Calculated properties

According to r²SCAN+D4, C20H16Br4InS8Se8 in P-1 has a volume of 16 Å³ per atom. At the rev-vdW-DF2 level, As4SO7 in P-1 (pressure: 1.5 GPa) shows a mean electron mass of 1.55 electron masses. According to MACE-MPA-0+D3(BJ) (machine-learned potential), KBaHgSb in P-43m has a volume of 35 Å³ per atom. At the DFT (PBEsol) level, rutile vanadium dioxide in P42/mnm (+1.12% shear, axes [110] and [001]) shows a net moment of 0.3 μB per atom. According to DFT (PBEsol), a nanosheet of HfSn2S6 (strained +2.4% along both in-plane axes) has an electron affinity of 5.8 eV. According to MN12-SX, Sb2AsS2 in C2/m ((100)-plane biaxial strain: +4.5%) has a calculated band gap of 1.0 eV. At the SOGGA level, Al5N3As2 in I4/mmm shows a volume of 13 Å³ per atom. At the DFT (r2SCAN) level, KBaMo6Se6 in P-6 shows a density of states within about 0.4 eV of the Fermi level of 0.270 states/eV per atom.